Computed values

| formula | case | functional | remark | result |
|---|---|---|---|---|
| the aqueous cleavage of the W-O bond of WO2(OH)-OWO2OH (a cluster model of WO3) by OH⁻ | 4 further explicit waters, etchant at 1 mol/L, hydrolysis | LC-ωPBE-D3(BJ)/SMD//B3LYP-D4 | this method missed its lab check; the change with temperature is unreliable; the metal has fewer neighbors than in many solids, so may react far more easily than its film; the metal may hold too few waters; ωB97M-V's barriers on metals are below measured ones; forms with a further bridge, which can be much lower, were left out | log10(k_Eyring/s⁻¹) per bond at 80 °C with 1 mol/L etchant 6.3 |
| Si-C cleavage by NH2O⁻(aq) in Si(OH)2F-CH2SiH3 (cluster model for SiC or SiCO) | 3 added explicit waters, c(etchant) = 1 mol/L, along the associative path | LC-ωPBE-D3(BJ)/SMD//B3LYP-D4 | this method missed its lab check; the change with temperature is unreliable; B3LYP-D4 and ωB97M-V disagree, so the saddle may be misplaced | log10(k_Eyring/s⁻¹) per bond at 80 °C with 1 mol/L etchant -8.6 |
| aqueous HF2⁻ cleavage of edge-site SiH-H (Si-H bond) on a 10-atom Si cage with H capping as on a (100) face, a cluster model of silicon | 3 added explicit waters, c(etchant) = 1 mol/L, along the associative path | PBE0-D3(BJ)/SMD//B3LYP-D4 | this method missed its lab check; the change with temperature is unreliable | log10(k_Eyring/s⁻¹) per bond at 80 °C with 1 mol/L etchant -1.2 |
| acid hydrolysis of the Ge–O bond in the GeO2 cluster model Ge(OH)3-OGe(OH)3 by aqueous H3O⁺ | 4 added explicit waters, c(etchant) = 1 mol/L, along the associative path | ωB97M-V/C-PCM//B3LYP-D4 | this method missed its lab check; the change with temperature is unreliable; probably too high, as the hydronium must stay beside the bond | log10(k_Eyring/s⁻¹) per bond at 80 °C with 1 mol/L etchant 2.8; log10(k_Eyring/s⁻¹) per bond at 160 °C with 1 mol/L etchant 2.5 |
| the aqueous cleavage of the Si-O bond of Si(OH)2-O in the ring Si(OH)2O(SiH2O)3 (a cluster model of SiO2) by HF | 3 further explicit waters, etchant at 1 mol/L, associative path | PBE0-D3(BJ)/SMD//B3LYP-D4 | this method missed its lab check | log10(k_Eyring/s⁻¹) per bond at 25 °C with 1 mol/L etchant 2.0 |
| aqueous oxidation of the Si-H bond of SiH2(SiH3)-H (a cluster model of silicon) by H2O2 with HF | stepwise oxidation mechanism, with 3 additional explicit waters, etchant as a preformed complex at 1 M | r2SCAN-D4/SMD//B3LYP-D4 | this method missed its lab check; the change with temperature is unreliable | log10(k_Eyring/s⁻¹) per bond at 80 °C with 1 mol/L pre-associated etchant -3.8 |
| the aqueous cleavage of the Si-N bond of SiF2-NH in the ring SiF2NH(SiH2NH) (a cluster model of silicon nitride) by water (helped by H3PO4) | 3 further explicit waters, etchant at 1 mol/L, associative path | LC-ωPBE-D3(BJ)/SMD//B3LYP-D4 | this method missed its lab check; the change with temperature is unreliable; another path, with a much lower barrier, may be taken instead; ωB97M-V's Si-N barriers are far below those from measured etch rates | log10(k_Eyring/s⁻¹) per bond at 80 °C with 1 mol/L etchant 5.5; log10(k_Eyring/s⁻¹) per bond at 160 °C with 1 mol/L etchant 5.8 |
| the aqueous oxidation of the Si-H bond of SiH(OH)2-H by H2O2 | 3 further explicit waters, etchant at 1 mol/L, one-step oxidation | DLPNO-CCSD(T)/CBS//B3LYP-D4 plus ωB97M-V/SMD solvation | this method missed its lab check; the change with temperature is unreliable | log10(k_Eyring/s⁻¹) per bond at 80 °C with 1 mol/L etchant -6.4 |
| aqueous reaction of H3PO4 with Si(NH2)3–NH2 (a molecular model of silicon nitride) to cleave the Si–N linkage | 6 added explicit waters, c(etchant) = 1 mol/L, along the associative path | ωB97M-V/C-PCM//B3LYP-D4 | this method missed its lab check; the change with temperature is unreliable; ωB97M-V's Si-N barriers are far below those from measured etch rates | log10(k_Eyring/s⁻¹) per bond at 80 °C with 1 mol/L etchant 7.7; log10(k_Eyring/s⁻¹) per bond at 160 °C with 1 mol/L etchant 7.1 |
| the aqueous oxidation of the Ge-Si bond of Ge(OH)2-Si on an edge of a ten-atom cage cut from silicon and capped with H, as on a (100) face, with Si elsewhere (a cluster model of SiGe) by H2O2 | 3 further explicit waters, etchant at 1 mol/L, multistep oxidation | PBE0-D3(BJ)/SMD//B3LYP-D4 | this method missed its lab check; the change with temperature is unreliable; ωB97M-V's barriers for Ge and SiGe are far above those from measured etch rates | log10(k_Eyring/s⁻¹) per bond at 80 °C with 1 mol/L etchant -0.5 |
| the aqueous cleavage of the Si-N bond of Si(NH2)(OH)2-NH2 (a cluster model of silicon nitride) by HF with H3PO4 | 3 further explicit waters, etchant at 1 mol/L, its parts already together, associative path | ωB97M-V/C-PCM//B3LYP-D4 | this method missed its lab check; the change with temperature is unreliable; ωB97M-V's Si-N barriers are far below those from measured etch rates | log10(k_Eyring/s⁻¹) per bond at 80 °C with 1 mol/L pre-associated etchant 2.9; log10(k_Eyring/s⁻¹) per bond at 160 °C with 1 mol/L pre-associated etchant 5.0 |
| wet-etch step in which HF and H3O⁺ in water jointly break the Sc-N bond of the ScN cluster model Sc(OH)F(H2O)-NHSc(OH)2(H2O) | route starting with metal binding of the new group, in 1 M pre-associated etchant with 3 extra explicit solvent waters | ωB97M-V/C-PCM//B3LYP-D4 | this method missed its lab check; the change with temperature is unreliable; the metal has fewer neighbors than in many solids, so may react far more easily than its film; the metal may hold too few waters; ωB97M-V's barriers on metals are below measured ones; forms with a further bridge, which can be much lower, were left out | log10(k_Eyring/s⁻¹) per bond at 80 °C with 1 mol/L pre-associated etchant 2.9 |
| Ge–Si bond oxidation by aqueous H2O2/HCl in the GeH3-SiH3 cluster model of SiGe | 3 extra explicit H2O, preassociated etchant at 1 mol/L, concerted oxidation | LC-ωPBE-D3(BJ)/SMD//B3LYP-D4 | this method missed its lab check; the change with temperature is unreliable; ωB97M-V's barriers for Ge and SiGe are far above those from measured etch rates | log10(k_Eyring/s⁻¹) per bond at 80 °C with 1 mol/L pre-associated etchant -11.2 |
| cleavage of the Ge–O bond by aqueous F⁻ in the GeH2(SiH3)-OH cluster model of SiGe | 3 added explicit waters, c(etchant) = 1 mol/L, along the associative path | PBE0-D3(BJ)/SMD//B3LYP-D4 | this method missed its lab check; rough, as its top isn't a saddle | log10(k_Eyring/s⁻¹) per bond at 25 °C with 1 mol/L etchant -2.0 |
| attack by H2O2, with retention of its O–O bond, that ruptures the Ge–O bond of a Ge(OH)-OGeOH cluster representing GeO in aqueous medium | 3 added explicit waters, c(etchant) = 1 mol/L, along the associative path | r2SCAN-D4/SMD//B3LYP-D4 | this method missed its lab check; the change with temperature is unreliable | log10(k_Eyring/s⁻¹) per bond at 80 °C with 1 mol/L etchant 7.4 |
| aqueous reaction of H3PO4 with Si(OH)3–NH2 (a molecular model of silicon nitride) to cleave the Si–N linkage | 6 added explicit waters, c(etchant) = 1 mol/L, along the associative path | r2SCAN-D4/SMD//B3LYP-D4 | this method missed its lab check; the change with temperature is unreliable; ωB97M-V's Si-N barriers are far below those from measured etch rates | log10(k_Eyring/s⁻¹) per bond at 80 °C with 1 mol/L etchant 8.6; log10(k_Eyring/s⁻¹) per bond at 160 °C with 1 mol/L etchant 9.5 |
| aqueous-phase scission of the titanium–oxygen bond in Ti(OH)3-OTi(OH)3 (a molecular model for TiO2) by the HF2⁻ ion | 2 additional explicit waters, etchant concentration 1 mol/L, via initial coordination of the entering group to the metal | PBE0-D3(BJ)/SMD//B3LYP-D4 | this method missed its lab check; the change with temperature is unreliable; the metal has fewer neighbors than in many solids, so may react far more easily than its film; the metal may hold too few waters; ωB97M-V's barriers on metals are below measured ones; forms with a further bridge, which can be much lower, were left out | log10(k_Eyring/s⁻¹) per bond at 80 °C with 1 mol/L etchant 6.0 |
| the aqueous oxidation of the Ge-Si bond of GeH2(OH)-SiH3 (a cluster model of SiGe) by peracetic acid with HF | 3 further explicit waters, etchant at 1 mol/L, its parts already together, multistep oxidation | LC-ωPBE-D3(BJ)/SMD//B3LYP-D4 | this method missed its lab check; the change with temperature is unreliable; ωB97M-V's barriers for Ge and SiGe are far above those from measured etch rates | log10(k_Eyring/s⁻¹) per bond at 80 °C with 1 mol/L pre-associated etchant -4.4 |
| OH⁻-mediated Si–Ge bond breaking with N(CH3)4⁺ participation in the SiGe model compound Si(GeH3)2(OH)-GeH3 in water | microsolvated by 3 additional H2O, c(preassociated etchant) = 1 mol/L, associative path | PBE0-D3(BJ)/SMD//B3LYP-D4 | this method missed its lab check; the change with temperature is unreliable; ωB97M-V's barriers for Ge and SiGe are far above those from measured etch rates | log10(k_Eyring/s⁻¹) per bond at 80 °C with 1 mol/L pre-associated etchant 3.5 |
| Sn-O bond breaking by HF(aq) in SnO2 modeled as a SnF3-OSn(OH)3 cluster | 3 additional explicit waters, etchant concentration 1 mol/L, via initial coordination of the entering group to the metal | LC-ωPBE-D3(BJ)/SMD//B3LYP-D4 | this method missed its lab check; the change with temperature is unreliable; the metal has fewer neighbors than in many solids, so may react far more easily than its film; the metal may hold too few waters; ωB97M-V's barriers on metals are below measured ones; forms with a further bridge, which can be much lower, were left out | log10(k_Eyring/s⁻¹) per bond at 80 °C with 1 mol/L etchant 2.4 |
| aqueous hydrolysis, with H3PO4 assisting, of the Si-O bond joining Si(C2H5)(CH3)2 and OSiH3 in a silylated-oxide or low-k-film cluster model | 1 M etchant, +3 explicit H2O, direct reaction, no adduct formed | PBE0-D3(BJ)/SMD//B3LYP-D4 | this method missed its lab check; the change with temperature is unreliable | log10(k_Eyring/s⁻¹) per bond at 80 °C with 1 mol/L etchant -3.9; log10(k_Eyring/s⁻¹) per bond at 160 °C with 1 mol/L etchant -2.7 |
| the aqueous cleavage of the Si-Ge bond of SiH(OH)2-GeH3 (a cluster model of SiGe) by water (helped by H3PO4) | 3 further explicit waters, etchant at 1 mol/L, associative path | PBE0-D3(BJ)/SMD//B3LYP-D4 | this method missed its lab check; the change with temperature is unreliable; ωB97M-V's barriers for Ge and SiGe are far above those from measured etch rates | log10(k_Eyring/s⁻¹) per bond at 80 °C with 1 mol/L etchant -0.9; log10(k_Eyring/s⁻¹) per bond at 160 °C with 1 mol/L etchant -0.3 |
| aqueous Si-C bond scission in Si(OH)F2-CH3 (low-k OSG cluster model) by 2 HF | microsolvated by 3 additional H2O, c(preassociated etchant) = 1 mol/L, associative path | ωB97M-V/C-PCM//B3LYP-D4 | this method missed its lab check; the change with temperature is unreliable; B3LYP-D4 and ωB97M-V disagree, so the saddle may be misplaced | log10(k_Eyring/s⁻¹) per bond at 80 °C with 1 mol/L pre-associated etchant -12.0 |
| breaking of the Si–N bond in the SiCN model compound Si(CH3)(NH2)2-NHSiH3 by HF combined with H3PO4 under aqueous conditions | microsolvated by 3 additional H2O, c(preassociated etchant) = 1 mol/L, associative path | LC-ωPBE-D3(BJ)/SMD//B3LYP-D4 | this method missed its lab check; the change with temperature is unreliable; probably overstates the barrier, as another protonated group would leave first; another of the molecules may react from a side branch more easily; ωB97M-V's Si-N barriers are far below those from measured etch rates | log10(k_Eyring/s⁻¹) per bond at 80 °C with 1 mol/L pre-associated etchant 6.8; log10(k_Eyring/s⁻¹) per bond at 160 °C with 1 mol/L pre-associated etchant 7.9 |
| the aqueous cleavage of the Si-N bond of SiF3-N(SiH3)2 (a cluster model of silicon nitride) by HF with H3PO4 | 3 further explicit waters, etchant at 1 mol/L, its parts already together, associative path | r2SCAN-D4/SMD//B3LYP-D4 | this method missed its lab check; the change with temperature is unreliable; another of the molecules may react from a side branch more easily; ωB97M-V's Si-N barriers are far below those from measured etch rates | log10(k_Eyring/s⁻¹) per bond at 80 °C with 1 mol/L pre-associated etchant 6.8 |
| Si–Si bond rupture in aqueous medium with OH⁻ as the etching species (silicon represented by the cluster SiH2(SiH3)–SiH3) | no extra explicit H2O, [etchant] = 1 M, associative mechanism | PBE0-D3(BJ)/SMD//B3LYP-D4 | this method missed its lab check; the change with temperature is unreliable; with so few waters the barrier may be far off | log10(k_Eyring/s⁻¹) per bond at 80 °C with 1 mol/L etchant 7.3 |
| aqueous cleavage of the Si-O bond of Si(C(CH3)3)(OH)2-OSiH3 (a cluster model of a low-k film or a silane's monolayer) by acid hydrolysis with H3O⁺ | 3 added explicit waters, c(etchant) = 1 mol/L, along the associative path | ωB97M-V/C-PCM//B3LYP-D4 | this method missed its lab check; the change with temperature is unreliable; probably too high, as the hydronium must stay beside the bond | log10(k_Eyring/s⁻¹) per bond at 80 °C with 1 mol/L etchant -4.9; log10(k_Eyring/s⁻¹) per bond at 160 °C with 1 mol/L etchant -3.6 |
| Mo-O cleavage by aqueous acetic acid in a MoO2(OH)-OMoO2OH cluster representing MoO3 | 3 additional explicit waters, etchant concentration 1 mol/L, via initial coordination of the entering group to the metal | LC-ωPBE-D3(BJ)/SMD//B3LYP-D4 | this method missed its lab check; the change with temperature is unreliable; the metal has fewer neighbors than in many solids, so may react far more easily than its film; the metal may hold too few waters; ωB97M-V's barriers on metals are below measured ones; forms with a further bridge, which can be much lower, were left out | log10(k_Eyring/s⁻¹) per bond at 80 °C with 1 mol/L etchant 6.4 |
| the aqueous cleavage of the Si-H bond of Si-H on the dimer of a nine-atom cage cut from Si(100) and capped with H (a cluster model of silicon) by HF with H3O⁺ | 3 further explicit waters, etchant at 1 mol/L, its parts already together, direct path with no adduct | LC-ωPBE-D3(BJ)/SMD//B3LYP-D4 | this method missed its lab check; the change with temperature is unreliable | log10(k_Eyring/s⁻¹) per bond at 80 °C with 1 mol/L pre-associated etchant -10.1 |
| aqueous-phase scission of the aluminum–nitrogen bond in Al(NH2)2(NH3)-NHAl(NH2)2(NH3) (a molecular model for AlN) by the OH⁻ ion | hydrolytic pathway, 1 M etchant, 3 added explicit waters | LC-ωPBE-D3(BJ)/SMD//B3LYP-D4 | this method missed its lab check; the change with temperature is unreliable; a structure keeps a stray imaginary mode; the metal has fewer neighbors than in many solids, so may react far more easily than its film; the metal may hold too few waters; ωB97M-V's barriers on metals are below measured ones; forms with a further bridge, which can be much lower, were left out | log10(k_Eyring/s⁻¹) per bond at 80 °C with 1 mol/L etchant 7.1 |
| Ga–P bond oxidation in Ga(OH)2(H2O)-PH2 (GaP cluster model) by aqueous H2O2 | cluster-continuum, 1 added explicit waters, etchant at 1 M, stepwise oxidative path | DLPNO-CCSD(T)/CBS//B3LYP-D4 plus ωB97M-V/SMD solvation | this method missed its lab check; the change with temperature is unreliable; B3LYP-D4 and ωB97M-V disagree, so the saddle may be misplaced; the metal has fewer neighbors than in many solids, so may react far more easily than its film; the metal may hold too few waters; ωB97M-V's barriers on metals are below measured ones | log10(k_Eyring/s⁻¹) per bond at 80 °C with 1 mol/L etchant -1.3 |
| aqueous cleavage of the Si-O bond of Si(CH2CH2CF3)(CH3)2-OSiH3 (a cluster model of a silylated oxide or low-k film) by water | +3 explicit H2O, pure H2O, associative | ωB97M-V/C-PCM//B3LYP-D4 | this method missed its lab check; the change with temperature is unreliable | common logarithm of the transition-state theory (TST) rate per bond per second in pure water at 80 °C -10.6; common logarithm of the transition-state theory (TST) rate per bond per second in pure water at 160 °C -8.0 |